First-principles data

According to r2SCAN+rVV10, Sm6Ni15Sb10 (space group P63/m) has a lowest plasma frequency of any direction of 1.35 eV, a highest plasma frequency of 3.14 eV, a plasma frequency along a of 1.35 eV, a plasma frequency along b of 1.35 eV, a plasma frequency along c of 3.14 eV and a root-mean-square Fermi velocity of 2.24 10⁵ m/s.

According to DFT-r2SCAN, Ta8MoGa2Sn (space group Cccm) has a lowest plasma frequency of any direction of 2.63 eV, a highest plasma frequency of any direction of 3.15 eV, a plasma frequency along a of 2.97 eV, a plasma frequency along b of 2.63 eV, a plasma frequency along c of 3.15 eV and a root-mean-square Fermi velocity of 2.17 10⁵ m/s.

At the DFT-r2SCAN level, KMoO3 (space group Pm-3m) shows a lowest plasma frequency of any direction of 5.11 eV, a highest plasma frequency of any direction of 5.11 eV, a plasma frequency along a of 5.11 eV, a plasma frequency along b of 5.11 eV, a plasma frequency along c of 5.11 eV and a root-mean-square Fermi velocity of 7.47 10⁵ m/s.

At the DFT-r2SCAN level, Co2AlSi2 (space group P-3m1) shows a lowest plasma frequency of any direction of 3.73 eV, a highest plasma frequency of any direction of 4.84 eV, a plasma frequency along a of 4.84 eV, a plasma frequency along b of 4.84 eV, a plasma frequency along c of 3.73 eV and a root-mean-square Fermi velocity of 5.76 10⁵ m/s.

According to DFT-r2SCAN, La2BiO2 (space group I4/mmm) has a lowest plasma frequency of any direction of 0.17 eV, a highest plasma frequency of any direction of 5.07 eV, a plasma frequency along a of 5.07 eV, a plasma frequency along b of 5.07 eV, a plasma frequency along c of 0.17 eV and a root-mean-square Fermi velocity of 10.05 10⁵ m/s.

According to DFT-r2SCAN, ThCr2Si2-type LaNi2As2 has a lowest plasma frequency of any direction of 4.04 eV, a highest plasma frequency of any direction of 4.65 eV, a plasma frequency along a of 4.04 eV, a plasma frequency along b of 4.04 eV, a plasma frequency along c of 4.65 eV and a root-mean-square Fermi velocity of 4.94 10⁵ m/s.

At the DFT-r2SCAN level, Ga6ON5 (space group P3m1) shows a lowest plasma frequency of any direction of 1.03 eV, a highest plasma frequency of any direction of 2.49 eV, a plasma frequency along a of 2.49 eV, a plasma frequency along b of 2.49 eV, a plasma frequency along c of 1.03 eV and a root-mean-square Fermi velocity of 3.47 10⁵ m/s.

At the DFT-r2SCAN level, Nd7ThB48 (space group Pm-3m) shows a lowest plasma frequency of any direction of 5.26 eV, a highest plasma frequency of any direction of 5.26 eV, a plasma frequency along a of 5.26 eV, a plasma frequency along b of 5.26 eV, a plasma frequency along c of 5.26 eV and a root-mean-square Fermi velocity of 9.60 10⁵ m/s.

At the DFT-r2SCAN level, NiFe2AlTe2 (space group P63/mmc) shows a lowest plasma frequency of any direction of 0.61 eV, a highest plasma frequency of any direction of 2.01 eV, a plasma frequency along a of 2.01 eV, a plasma frequency along b of 2.01 eV, a plasma frequency along c of 0.61 eV and a root-mean-square Fermi velocity of 2.52 10⁵ m/s.

At the DFT-PBEsol level, ZrTi (space group Pmma) shows a lowest plasma frequency of any direction of 3.74 eV, a highest plasma frequency of any direction of 3.93 eV, a plasma frequency along a of 3.74 eV, a plasma frequency along b of 3.93 eV, a plasma frequency along c of 3.76 eV and a root-mean-square Fermi velocity of 3.33 10⁵ m/s.

According to DFT-r2SCAN, KBa3Ta4O12 (space group Im-3m) has a lowest plasma frequency of any direction of 4.31 eV, a highest plasma frequency of any direction of 4.31 eV, a plasma frequency along a of 4.31 eV, a plasma frequency along b of 4.31 eV, a plasma frequency along c of 4.31 eV and a root-mean-square Fermi velocity of 6.81 10⁵ m/s.

According to DFT-r2SCAN, Cu3Zn2Ga (space group P3m1) has a lowest plasma frequency of any direction of 3.87 eV, a highest plasma frequency of any direction of 4.35 eV, a resistivity times mean free path of 28.0 10⁻¹⁶ Ω m², a resistivity times mean free path, along the best axis of 23.7 10⁻¹⁶ Ω m², a resistivity times mean free path, along the worst axis of 30.8 10⁻¹⁶ Ω m² and a root-mean-square Fermi velocity of 8.80 10⁵ m/s.

According to r2SCAN+rVV10, Ag4Pd4Au2Po4Te7 (space group C2/m) has a lowest plasma frequency of any direction of 3.19 eV, a highest plasma frequency of any direction of 3.53 eV, a plasma frequency along a of 3.31 eV, a plasma frequency along b of 3.44 eV, a plasma frequency along c of 3.46 eV and a root-mean-square Fermi velocity of 4.49 10⁵ m/s.

At the DFT-r2SCAN level, MnFeNi6 (space group Fm-3m) shows a lowest plasma frequency of any direction of 5.98 eV, a highest plasma frequency of any direction of 5.98 eV, a plasma frequency along a of 5.98 eV, a plasma frequency along b of 5.98 eV, a plasma frequency along c of 5.98 eV and a root-mean-square Fermi velocity of 5.91 10⁵ m/s.

At the DFT-PBEsol level, Ti7Pd9Sb9 (space group C2) shows a lowest plasma frequency of any direction of 0.73 eV, a highest plasma frequency of any direction of 1.21 eV, a root-mean-square Fermi velocity of 1.19 10⁵ m/s, a resistivity times mean free path of 67.4 10⁻¹⁶ Ω m², a resistivity times mean free path, along the best axis of 43.4 10⁻¹⁶ Ω m² and a resistivity times mean free path, along the worst axis of 110.5 10⁻¹⁶ Ω m².

At the DFT-r2SCAN level, Cu5Al9TiS20 (space group C2/m) shows a lowest plasma frequency of any direction of 1.58 eV, a highest plasma frequency of any direction of 2.28 eV, a plasma frequency along a of 2.21 eV, a plasma frequency along b of 2.28 eV, a plasma frequency along c of 1.60 eV and a root-mean-square Fermi velocity of 2.41 10⁵ m/s.

At the DFT-r2SCAN level, SnBi3Sb6 (space group R3m) shows a lowest plasma frequency of any direction of 2.51 eV, a highest plasma frequency of any direction of 3.12 eV, a plasma frequency along a of 3.12 eV, a plasma frequency along b of 3.12 eV, a plasma frequency along c of 2.51 eV and a root-mean-square Fermi velocity of 6.16 10⁵ m/s.

At the DFT-r2SCAN level, Fe4Co4Al5Si3 (space group P-43m) shows a lowest plasma frequency of any direction of 3.74 eV, a highest plasma frequency of any direction of 3.74 eV, a plasma frequency along a of 3.74 eV, a plasma frequency along b of 3.74 eV, a plasma frequency along c of 3.74 eV and a root-mean-square Fermi velocity of 6.74 10⁵ m/s.

At the DFT-r2SCAN level, Ta7Nb11Te24 (space group Pm) shows a lowest plasma frequency of any direction of 0.36 eV, a highest plasma frequency in r2SCAN of 2.92 eV, a resistivity times mean free path of 45.7 10⁻¹⁶ Ω m², a resistivity times mean free path, along the worst axis of 722.5 10⁻¹⁶ Ω m², a root-mean-square Fermi velocity of 2.50 10⁵ m/s and a plasma frequency along a of 0.36 eV.

At the DFT-r2SCAN level, Fe5AlS8 (space group F-43m) shows a lowest plasma frequency of any direction of 1.30 eV, a highest plasma frequency of any direction of 1.30 eV, a plasma frequency along a of 1.30 eV, a plasma frequency along b of 1.30 eV, a plasma frequency along c of 1.30 eV and a root-mean-square Fermi velocity of 1.19 10⁵ m/s.

At the DFT-PBEsol level, RhO2 (space group I4/m) shows a lowest plasma frequency of any direction of 0.89 eV, a highest plasma frequency of any direction of 1.16 eV, a plasma frequency along a of 0.89 eV, a plasma frequency along b of 0.89 eV, a plasma frequency along c of 1.16 eV and a root-mean-square Fermi velocity of 0.89 10⁵ m/s.

At the DFT-r2SCAN level, LiNi2O4 spinel shows a lowest plasma frequency of any direction of 1.97 eV, a highest plasma frequency of any direction of 1.97 eV, a plasma frequency along a of 1.97 eV, a plasma frequency along b of 1.97 eV, a plasma frequency along c of 1.97 eV and a root-mean-square Fermi velocity of 1.68 10⁵ m/s.

At the DFT-r2SCAN level, A15 Nb3Si (space group Pm-3n) shows a lowest plasma frequency of any direction of 3.94 eV, a highest plasma frequency of any direction of 3.94 eV, a plasma frequency along a of 3.94 eV, a plasma frequency along b of 3.94 eV, a plasma frequency along c of 3.94 eV and a root-mean-square Fermi velocity of 2.83 10⁵ m/s.

At the DFT-r2SCAN level, Pd5InAs (space group P4/mmm) shows a lowest plasma frequency of any direction of 3.08 eV, a highest plasma frequency of any direction of 3.65 eV, a root-mean-square Fermi velocity of 6.64 10⁵ m/s, a resistivity times mean free path of 32.4 10⁻¹⁶ Ω m², a resistivity times mean free path, along the best axis of 25.1 10⁻¹⁶ Ω m² and a resistivity times mean free path, along the worst axis of 38.0 10⁻¹⁶ Ω m².